* beta-Si3N4 (0001) surface, 6.0 NH2/nm² + 6.0 NH/nm², reaction N-Hf(C5H5)(NMe2)2* + NH3 → N-Hf(C5H5)(NH2)(NMe2)* + HNMe2 (co-reactant's ligand exchange; following N-H* + HfCp(NMe2)3 → N-Hf(C5H5)(NMe2)2* + HNMe2; the grafted Hf is bonded to one NH of the surface), 1.50 nm² slab cell: r²SCAN+rVV10 Bader charge on the reacting Hf atom in the transition state 2.42 e, Bader charge on the reacting H atom in the transition state 0.49 e
* SiO2(101) surface (α-cristobalite) bearing 4.9 OH/nm² as single silanols, reaction O-HfCl3* + H2O + H2O → O-HfCl2(OH)* + HCl + H2O (co-reactant's ligand exchange; following O-H* + HfCl4 → O-HfCl3* + HCl; the grafted Hf is bonded to one O and one OH of the surface), 1.63 nm² slab cell: r²SCAN+rVV10 (remark: the saddle may be that of another motion) Bader charge on the reacting Hf atom in the transition state 2.62 e, Bader charge on the reacting Cl atom in the transition state -0.68 e